Calculated properties

Task: estimate the PBE0-D3(BJ)//ωB97X-D3(BJ) result for gas-phase negative ion formation via e⁻ + LaOCl → LaCl⁻ + O (remark: not checked against measurements).
Answer: thermochemical threshold energy at 0 K 6.53 eV

Task: estimate the B2GP-PLYP-D3(BJ)//ωB97X-D3(BJ) result for the gas-phase dissociative ionization e⁻ + Ir(OAc)3 → Ir(OAc)2 + OAc⁺ (rearranged) + 2 e⁻ (remark: not checked against measurements).
Answer: thermochemical threshold energy at 0 K 10.98 eV

Task: estimate the CCSD(T)//ωB97X-D3(BJ) result for the gas-phase ion-pair formation e⁻ + LaH(vinyl)2 → LaH(vinyl)⁺ + C2H3⁻ + e⁻ (remark: not checked against measurements).
Answer: thermochemical threshold energy at 0 K 7.89 eV

Task: estimate the ωB97M-V//ωB97X-D3(BJ) result for the gas-phase dissociative electron attachment e⁻ + InMe2(SiMe3) → InMe(SiMe3) + CH3⁻ (remark: not checked against measurements).
Answer: thermochemical threshold energy at 0 K 2.64 eV

Task: estimate the ωB97M-V//ωB97X-D3(BJ) result for the gas-phase ion-pair formation e⁻ + GeF3Br → GeF3⁺ + Br⁻ + e⁻ (remark: not checked against measurements).
Answer: thermochemical threshold energy at 0 K 10.17 eV

Q: What does B2GP-PLYP-D3(BJ)//ωB97X-D3(BJ) give for the gas-phase dissociative electron attachment e⁻ + TaEtCl4 → TaEtCl3 + Cl⁻ (remark: not checked against measurements)?
A: The thermochemical threshold energy at 0 K is 0.45 eV.

Task: estimate the CCSD(T)//ωB97X-D3(BJ) result for the dissociation of an isolated MoH2Cl4 molecule into MoH2Cl3 and Cl⁻ upon capture of a free electron (remark: not checked against measurements; some of this molecule's thresholds have a large triples correction; the neutral has a lower form).
Answer: thermochemical threshold energy at 0 K -1.59 eV

Task: estimate the r²SCAN-D4//ωB97X-D3(BJ) result for the gas-phase dissociative ionization e⁻ + HfCl2(OH) → HfCl2 + OH⁺ + 2 e⁻ (remark: not checked against measurements).
Answer: thermochemical threshold energy at 0 K 18.81 eV